Computed values

r2SCAN+rVV10 gives MoSbOF9 in P21/c a field gradient Vzz (Mo) of -11.9 ×10²¹ V/m², a field gradient's asymmetry (Mo) of 0.95, a quadrupole coupling size (Mo) of 6.35 MHz, a highest NQR line (Mo) of 1.69 MHz, a field gradient Vzz (Sb) of 21.9 ×10²¹ V/m² and a field gradient's asymmetry (Sb) of 0.03.

r2SCAN+U+rVV10 shifted to the HSE06 gap predicts that Cs3MnBr7 (cesium manganese bromide) in P4/mbm has a refractive index at 589 nm (across c) of 1.58 and a refractive index at 589 nm (along c) of 2.28.

r²SCAN predicts that Rb2BaZn3F12 (rubidium barium zinc fluoride) in R-3m has a field gradient Vzz (Rb) of -1.64 ×10²¹ V/m², a field gradient's asymmetry (Rb) of 0.00, a quadrupole coupling size (Rb) of 5.29 MHz, a highest NQR line (Rb) of 2.64 MHz, a field gradient Vzz (Ba) of 6.86 ×10²¹ V/m² and a field gradient's asymmetry (Ba) of 0.00.

r²SCAN gives Sc6Ge5 (scandium germanide) in Ibam a density of 4.85 g/cm³.